Simulation summary

PBEsol run on H-terminated Si(110) (apart from the reaction site), band of the rock of SiH3 bonded to Si (2 modes per cell) at the reacting site after the step Si2H6(g) → Si2H5* + H* (at two bonded surface atoms (bare Ge and bare Ge)), in-plane cell area of 1.3 nm² (remark: the product may have lower forms) finished: intensity-weighted centroid of the harmonic frequencies = 476 1/cm
rev-vdW-DF2 run on α-cristobalite SiO2(101) with 4.9 single silanols per nm², band of the O-H stretch of weakly hydrogen-bonded OH bonded to Si (one mode per cell) at the reacting site before the step O-H* + Hf(NEtMe)4 → O-Hf(NEtMe)3* + HNEtMe, 1.6 nm² cell (remark: such values missed their lab check in r2SCAN+rVV10) finished: harmonic vibrational frequency = 3540 1/cm